DFT results

Zr2V3Al in R-3m by r²SCAN → avg. Bader vol. (Zr) 17.0 Å³, avg. Bader vol. (V) 17.2 Å³, avg. Bader vol. (Al) 19.3 Å³
NaSi17 type-II silicon clathrate by r²SCAN → avg. Bader vol. (Na) 14.2 Å³, avg. Bader vol. (Si) 22.1 Å³